compound; space group; case; method; remark; total spin moment per cell [Bohr magnetons]; largest local spin magnetic moment μ_spin [Bohr magnetons]
cubic germanium(IV) nitride; I-43d, cubic; neutral nitrogen interstitial, supercell of 28 atoms; mBJ; -; 1; 0.415
trigonal PbGeC2; P3m1, trigonal; neutral lead vacancy defect (site 1 of 2), supercell of 32 atoms; PBEsol; doubtful; 0.441; 0.098
trigonal silicon carbide; P3m1, trigonal; phosphorus at the carbon position (site 1 of 5), on 1 of 20 sublattice sites; PW91; doubtful; 0.123; 0.013
In3Al2P2As3; Cm; Pb substituting for In (next to 1 As and 3 P), 1 in 9; PBE; doubtful; 0.333; 0.033
gallium(II) selenide; -; neutral selenium antisite on the gallium site in a sheet, supercell of 36 atoms; PBEsol; -; 1; 0.167
monoclinic GeSi2O6; C2, monoclinic; nitrogen at the oxygen position (site 3 of 3), doped with 2.78% nitrogen; PBE; -; 1; 0.542
trigonal ordered W0.25Mo0.75S0.75Se1.25; P3m1, trigonal; antimony at the sulfur position (site 2 of 3), on 1 of 9 sublattice sites; r2SCAN+D3(BJ); doubtful; 0.280; 0.040
cristobalite-type boron arsenate; -; neutral arsenic vacancy defect, supercell of 30 atoms; PBEsol; -; 1; 0.157
rhombohedral ordered GaAl0.5In0.5O3; R3, rhombohedral; neutral gallium vacancy defect (site 2 of 2), supercell of 40 atoms; PBEsol; -; 3; 0.327
B1 magnesia; -; neutral fluorine in an interstitial position, supercell of 54 atoms; r2SCAN+rVV10; -; 1; 0.634
rhombohedral ordered Mg0.5Zn0.5O; R-3m, rhombohedral; neutral zinc vacancy defect, supercell of 32 atoms; LDA; -; 2; 0.277
tetragonal ordered Ba0.5Ca0.5FCl; P4mm, tetragonal; oxygen at the fluorine position, on 1 of 8 sublattice sites; BLYP; -; 0.998; 0.576
In2CS; P3m1; Sn substituting for In (4-fold site), under +1% of biaxial strain in the (0001) plane (on the ordered crystal's own axes), 25% Sn; LDA; doubtful; 0.191; 0.049
orthorhombic InGaAlAs3; Pmm2, orthorhombic; cadmium at the indium position, on 1 of 4 sublattice sites; PBEsol+D3(BJ); doubtful; 0.101; 0.018
ZrO2; P42/nmc; N substituting for O, 1 in 16; PBEsol; -; 0.999; 0.487
spinel CdCr2O4; Fd-3m; In substituting for Cd, 1 in 4; SCAN; doubtful: the moment doesn't fit the electron count, so bands are partly filled on this k-mesh; 24.71; 2.933
orthorhombic CuCrSnS4; Imma, orthorhombic; gallium at the tin position, on 1 of 4 sublattice sites; HSE06; doubtful; 0.000; 2.980
rhombohedral ScAl5N6; R3, rhombohedral; oxygen at the nitrogen position (site 4 of 4), on 1 of 12 sublattice sites; vdW-DF2; -; 0.905; 0.195
monoclinic ScGaO3; C2/m, monoclinic; nitrogen at the oxygen position (next to 1 Ga and 2 Sc), doped with 5.56% nitrogen; PBEsol; -; 1; 0.528
monoclinic K3TaNb2O9; Cm, monoclinic; nitrogen at the oxygen position (site 6 of 6), doped with 11.1% nitrogen; PBEsol; -; 1; 0.497
monoclinic ordered Ge0.25Si0.75O2; C2, monoclinic; neutral silicon vacancy defect (site 2 of 2), supercell of 24 atoms; PBEsol; -; 4; 0.971
cubic strontium titanium oxide; -; indium at the titanium position, doped with 25% indium; PBEsol; doubtful; 0.139; 0.013
alpha-aluminum trifluoride; -; neutral aluminum interstitial, supercell of 32 atoms; WC; -; 1; 0.347
beta-Si3N4; P63/m; C substituting for N (site 2 of 2), 1 in 16; rSCAN; -; 1; 0.394